DFT results

Compound  Symmetry  System  Method  Remark  Result
ZnMg₃O₄  C2/m  lithium incorporated on the magnesium sublattice (Li_Mg) (site 3 of 3), 1 in every 12 substituted  TASK  -  net spin moment of the cell 0.997 μB; largest spin moment on one atom 0.186 μB
AgScTe₂  R3m  neutral silver-on-tellurium antisite defect (Ag_Te) (4-fold site), relative to the pure elements, supercell of 28 atoms  SevenNet-0 (machine-learned potential)  -  formation energy 2.36 eV
AlAuNiZr  P3̄m1  (112̄0) slab, film thickness 10.6 Å  r2SCAN  -  density of states within about 0.2 eV of the Fermi level 0.574 states/eV per atom
VScSb  Pnma  -  MACE-MPA-0 (machine-learned potential)  -  formation energy -0.49 eV per atom
CuPt₃  P4/mmm  -  PBEsol  -  formation energy -0.06 eV per atom
CrLaF₆  Fm3̄m  (001) slab, film thickness 8.4 Å  PBEsol  -  ionization potential 5.87 eV
Ge4S2SeTe  R3m  -  PET-OMat-S (machine-learned potential)  -  formation energy -0.17 eV per atom
CuTa2O6  Immm  Sn substituting for Ta, 1 in 8  LDA+U  -  net spin moment of the cell 3 μB; largest spin moment on one atom 0.624 μB
MoW₅Ta  Fmm2  (100) slab, film thickness 7.9 Å  HISS  doubtful: it includes the strain energy of another functional's geometry  surface energy 4.45 J/m²
Y2PtN2  I4/mmm  neutral Pt interstitial, 25-atom cell, from the pure elements  PBEsol  -  formation energy 4.74 eV
Sc5As2Se2  Cmce  Lu substituting for Sc (next to 4 As and 2 Se), 1 in 20  HSE06  -  substitution energy 0.49 eV
Au₄PtSc₅  P4/mmm  (101) slab, film thickness 9.9 Å  PBEsol  -  density of states within about 0.2 eV of the Fermi level 0.781 states/eV per atom
Sc4IrCoNi2  R-3m  (11-20) surface, 6.6 Å film  r2SCAN  -  surface energy 1.70 J/m²
Zn₅Mn₂  -  (001) slab, film thickness ca. 10 Å, Miller–Bravais indices {11-23} in the underlying hexagonal lattice  LDA  not the ground state  density of states within about 0.2 eV of the Fermi level 0.625 states/eV per atom; spin polarisation near the Fermi level -32.68 %; largest spin moment on one atom 3.746 μB
Zr5C3N2  C2/m  Mo substituting for Zr (site 3 of 3), 1 in 15  LDA  doubtful: it includes the strain energy of another functional's geometry  substitution energy 2.66 eV
Ga₅InN₅As  Cm  neutral nitrogen vacancy (V_N) (site 1 of 5), relative to the pure elements, supercell of 36 atoms  r2SCAN+D3(BJ)-ATM  -  formation energy 2.02 eV
Ni₃Si₄  R3̄m  aluminum incorporated on the silicon sublattice (Al_Si) (6-fold site), 1 in every 16 substituted  r2SCAN+rVV10  -  density of states within about 0.4 eV of the Fermi level 0.303 states/eV per atom
Zr5Ge3  P63/mcm  Cr substituting for Ge, 8.33% Cr  HSE06  -  density of states within about 0.4 eV of the Fermi level 0.433 states/eV per atom
NiPd₄Fe₄  I4/mmm  (110) slab, film thickness 11.4 Å  PBEsol  -  work function 4.72 eV
Cd₃K₃OCl₈  P1  pair arrangement: intermediate  PBEsol  doubtful: the cells may differ in a second way, such as a distortion that only some of them made, so their differences needn't come from the stated change  interaction energy of the pair (negative for attraction) -0.026 eV
Cu₂LaSrSb₂  P3̄m1  calcium incorporated on the lanthanum sublattice (Ca_La), 1 in every 4 substituted  PBEsol  -  density of states within about 0.4 eV of the Fermi level 0.388 states/eV per atom
In₂Ba₃O₅Cl₂  I4/mmm  iodine incorporated on the chlorine sublattice (I_Cl), 1 in every 4 substituted  r2SCAN  -  calculated widest gap near the Fermi level 2.072 eV; calculated gap between filled and empty levels 2.072 eV
MgCN₂  Pnma  phosphorus incorporated on the nitrogen sublattice (P_N) (site 2 of 2), 1 in every 16 substituted  vdW-DF3-opt2  -  calculated widest gap near the Fermi level 2.905 eV; calculated gap between filled and empty levels 2.905 eV
FeCo5Ga2  I4/mmm  neutral Fe vacancy, 32-atom cell, from the pure elements  r2SCAN  -  formation energy 2.54 eV